First-principles data

A neutral tungsten vacancy (Vac_W) (site 2 of 2) in VW4Si10 (space group No. 69) (supercell size: 45 atoms, reference: pure elements) was studied in SevenNet-l3i5 (machine-learned potential), where its defect formation energy equals 2.95 eV.
A neutral sulfur vacancy (Vac_S) (site 6 of 6) in Mo3VS6Se2 (space group No. 8) (supercell size: 24 atoms, reference: pure elements) was studied in rVV10, where its defect formation energy equals 2.87 eV.
A neutral indium vacancy (V_In) in YScZnIn (space group No. 216) (supercell size: 32 atoms, reference: pure elements) was studied in HSE06 (remark: doubtful: it includes the strain energy of another functional's geometry), where its defect formation energy equals 1.87 eV.
A neutral Cu vacancy (next to 1 Ag, 3 Au, 2 Cu and 4 Sn) in AgAu3Cu2Sn2 (space group Pm) (32-atom cell, from the pure elements) was studied in r2SCAN (remark: doubtful: it includes the strain energy of another functional's geometry), where its defect formation energy equals 0.16 eV.
Within PBEsol, neutral scandium on the iridium site (Sc_Ir) in Sc2Fe3Ir (space group No. 166) (supercell size: 24 atoms, reference: pure elements) is found to have a defect formation energy of 2.49 eV.
A neutral tantalum vacancy (V_Ta) (next to 1 S and 5 Se) in Hf3Ta2S2Se8 (space group No. 8) (supercell size: 30 atoms, reference: pure elements) was studied in r2SCAN+rVV10 (remark: doubtful: it includes the strain energy of another functional's geometry), where its defect formation energy equals 3.52 eV.
Within SevenNet-l3i5 (machine-learned potential), neutral arsenic on the aluminum site (As_Al) (site 7 of 7) in InAl7P4As4 (space group No. 6) (supercell size: 32 atoms, reference: pure elements) is found to have a defect formation energy of 1.49 eV.
The neutral oxygen interstitial (O_i) in Mg2YAg (space group No. 63) (supercell size: 32 atoms, reference: pure elements) was studied in SevenNet-l3i5 (machine-learned potential) (remark: doubtful: it relaxed to a cell whose proportions differ from the given one's by over 8%), where its defect formation energy equals -4.70 eV.
Within HSE06+D3(BJ), neutral niobium on the sulfur site (Nb_S) (site 4 of 4) in HfZrNb2S8 (space group No. 12) (supercell size: 24 atoms, reference: pure elements) (remark: doubtful: it includes the strain energy of another functional's geometry) is found to have a defect formation energy of 2.90 eV.
Within SG4, neutral zinc on the copper site (Zn_Cu) in Mg2Cu3Zn (space group No. 194) (supercell size: 36 atoms, reference: pure elements) (remark: doubtful: it includes the strain energy of another functional's geometry) is found to have a defect formation energy of -0.18 eV.
A neutral Sc vacancy in Y4Sc2O9 (space group C2/m) (30-atom cell, from the pure elements) was studied in PBEsol, where its defect formation energy equals 10.62 eV.
A neutral tin vacancy (V_Sn) (next to 3 Ge and 1 Si) in ordered Sn0.3125Ge0.375Si0.3125 (space group No. 156) (supercell size: 64 atoms, reference: pure elements) was studied in LDA (remark: doubtful: it includes the strain energy of another functional's geometry), where its defect formation energy equals 2.42 eV.
Within PBEsol, a neutral rhodium vacancy (V_Rh) (site 1 of 4) in Rh8Pt3 (space group No. 12) (Rh-rich case, periodic cell with 33 atoms) is found to have a defect formation energy of 1.50 eV.
A neutral indium vacancy (V_In) (site 3 of 6) in In6AlAs2Sb5 (space group No. 8) (supercell size: 42 atoms, reference: pure elements) was studied in rev-vdW-DF2 (remark: doubtful: it includes the strain energy of another functional's geometry), where its defect formation energy equals 1.59 eV.
Within HSE06, a neutral lead vacancy (V_Pb) (next to 7 F) in Pb7F12Cl2 (space group No. 174) (supercell size: 42 atoms, reference: pure elements) (remark: doubtful: two programs disagree under PBEsol) is found to have a defect formation energy of 5.54 eV.
Neutral copper on the nickel site (Cu_Ni) (next to 2 Cu and 10 Ni) in Ni8Cu3 (space group No. 12) (Ni-rich case, periodic cell with 33 atoms) was studied in PET-OMat-S (machine-learned potential), where its defect formation energy equals -0.04 eV.
Within optPBE-vdW, a neutral antimony vacancy (V_Sb) (site 1 of 3) in ordered GaP0.5Sb0.5 (space group No. 1) (supercell size: 24 atoms, reference: pure elements) (remark: doubtful: it includes the strain energy of another functional's geometry) is found to have a defect formation energy of 1.68 eV.
A neutral arsenic vacancy (V_As) (site 4 of 5) in Al7P2As5 (space group No. 8) (supercell size: 42 atoms, reference: pure elements) was studied in HSE06 (remark: doubtful: it includes the strain energy of another functional's geometry), where its defect formation energy equals 4.49 eV.
Within HSE06, a neutral N vacancy in Sr3FeN3 (space group P63/m) (28-atom cell, from the pure elements) (remark: doubtful: it includes the strain energy of another functional's geometry) is found to have a defect formation energy of 1.53 eV.
A neutral oxygen vacancy (V_O) (site 2 of 6) in Cd3B2O6 (space group No. 2) (supercell size: 44 atoms, reference: pure elements) was studied in r2SCAN, where its defect formation energy equals 5.03 eV.
Within PET-OMat-S (machine-learned potential), the neutral hydrogen interstitial (H_i) in CuAlF6 (space group No. 148) (supercell size: 32 atoms, reference: pure elements) is found to have a defect formation energy of -2.06 eV.
A neutral germanium vacancy (V_Ge) in MgRuIrGe (space group No. 216) (supercell size: 32 atoms, reference: pure elements) was studied in r2SCAN, where its defect formation energy equals 4.84 eV.
Within r2SCAN, neutral rhodium on the copper site (Rh_Cu) in ScRhCu2 (space group No. 123) (supercell size: 32 atoms, reference: pure elements) is found to have a defect formation energy of -1.08 eV.
Within rev-vdW-DF2, a neutral Se interstitial in Mo3ReS6Se2 (space group Pmm2) (24-atom cell, from the pure elements) (remark: doubtful: the cells may differ in a second way, such as a distortion that only some of them made, so their differences needn't come from the stated change) is found to have a defect formation energy of 2.65 eV.